Computed values

Ru at an interstitial site (Ru_i) in zinc-blende aluminum monophosphide was studied in r2SCAN with HSE06 band edges (remark: a lower state may be missing; a further charge may be stable; a charge may not be stable), where its minimum stable charge state equals -2 e.

A Ga atom (neighbours O at 1.87, 1.89, 1.92, 1.97 and 1.99 Å; nearest metal Ga at 2.90 Å; 4.7 Å from the defect) at an O vacancy (charge +1; the missing O was bonded to 3 Ga; nearest metals Ga at 1.7 Å, Ga at 2.1 Å, Ga at 2.4 Å, Ga at 3.2 Å and Ga at 3.4 Å) in amorphous form of Ga2O3 was studied in r²SCAN (remark: not checked against measurements; a learned potential made the glass; this method's Ga and In couplings were 30 to 70% too small in two measured radicals; the isotropic part lacks core polarization; this form is never the stable one in HSE06), where its a_iso for ⁶⁹Ga equals 158 MHz, its principal value of A(⁶⁹Ga) with the smallest magnitude equals 154 MHz, its principal ⁶⁹Ga HFCC (middle in magnitude) equals 154 MHz and its largest-magnitude principal value of the ⁶⁹Ga hyperfine tensor equals 166 MHz.

Within PBE0-D3(BJ)/SMD//B3LYP-D4 with no outer waters, the aqueous equilibrium [Fe(H2O)6]²⁺ + C2H2N3⁻ ⇌ [Fe(C2H2N3)(H2O)5]⁺ + H2O (ligand, in any protonation state: 1,2,4-triazole) (remark: the same calculation in ωB97M-V/SMD missed its lab check; the method's mean absolute error on like measurements is 8.8 log units) is found to have a log K for binding at 25 °C of 9.4.

Within optB88-vdW//rev-vdW-DF2, CNH adsorbed on HfN(100) exposing both Hf and N atoms (remark: the same calculation in rev-vdW-DF2 missed its lab check; the program warned about an electronic state) is found to have a formation energy (gas-phase references: CH4, NH3, H2) of 1.66 eV.